Calculated properties

We ran r2SCAN+SOC on tetragonal Ca4Cu4SbAs3 (I4mm) and found that its D(E) averaged from about 0.4 eV below to about 0.4 eV above EF is 0.084 states/eV per atom and its E_mix (ref. CaCuAs and CaCuSb, both P4/nmm) is 11.69 meV atom⁻¹.

When orthorhombic Ta2Al3Co3 (C222) is calculated with optB86b-vdW, the D(E) averaged from about 0.4 eV below to about 0.4 eV above EF is 0.973 states/eV per atom, the spin polarisation near the Fermi level is 3.08 % and the maximum local spin moment is 0.462 μB.